| formula | functional | remark | result |
|---|---|---|---|
| Pt(111)–WO3(010) interface | r²SCAN+rVV10 with HSE06 band edges | - | Schottky barrier to the conduction band 0.13 eV |
| Bi12GeO20(110)/cubic HfO2(110) junction | r²SCAN+rVV10 | - | separation work 1.66 J/m²; d_min (film–substrate) 2.06 Å; interface dipole Δ 0.29 eV |
| F-43m BN(110) on Cmc21 K2Se3(010) | r²SCAN+rVV10 with HSE06 band edges | - | valence band offset (film relative to the substrate) -1.65 eV; conduction band offset (film relative to the substrate) 2.66 eV |
| Hf3AlN(001)/Sc5Ge3(10-10) junction | r²SCAN+rVV10 | - | separation work 2.63 J/m²; d_min (film–substrate) 2.44 Å; contact potential difference (CPD) -0.71 eV |
| MgPd/6H-SiC(0001) Schottky contact | r²SCAN with HSE06 band edges | this method failed its lab check | Schottky barrier to the conduction band 1.32 eV; Schottky barrier to the valence band 1.59 eV |
| crystalline AuMo/a-HfO2 interface, with 7 O/nm² at the interface | DFT-r2SCAN | a learned potential made the glass | separated-electrode WF 5.533 eV; work of separation with slabs frozen at the interface geometry 3.013 J/m² |
| P63/m Ca5P3O12F(11-20) on P42/mnm SnO2(110) | r²SCAN+rVV10 with HSE06 band edges | - | valence band offset (film relative to the substrate) -0.36 eV; conduction band offset (film relative to the substrate) 4.33 eV |
| Ba(110)–Zr-ended ZrB2(0001) interface | r²SCAN+rVV10 | - | ideal work of separation (W_sep) 1.74 J/m²; work of adhesion Wad (at most 2γ_metal) 0.80 J/m²; contact angle θ 0 deg; interface distance d_int 3.23 Å |
| PdS(101)/cubic ZrO2(110) junction | r²SCAN+rVV10 with HSE06 band edges | - | valence band offset (film relative to the substrate) 0.79 eV; conduction band offset (film relative to the substrate) -3.32 eV |
| ScFe2/Ge(001) Schottky contact | r²SCAN with HSE06 band edges | this method failed its lab check | Schottky barrier to the conduction band 0.31 eV; Schottky barrier to the valence band 0.35 eV |
| BeS(110)/rhombohedral GeTe(11-20) junction | r²SCAN+rVV10 | - | separation work 0.24 J/m²; d_min (film–substrate) 2.62 Å; interface dipole Δ 0.28 eV |
| Tm/β-Ga2O3(010) Schottky contact | r²SCAN with HSE06 band edges | this method failed its lab check; 4f levels left out | Schottky barrier to the conduction band -0.04 eV; Schottky barrier to the valence band 4.23 eV |